First-principles data

We ran r²SCAN on the tetragonal Sr2Cu6P5 (105) surface (I4/mmm, #139) and found that its surface formation energy is 0.68 J m-2. When orthorhombic lanthanum oxynitrate (Pmmn, #59) is calculated with r²SCAN, the calculated band gap is 3.00 eV.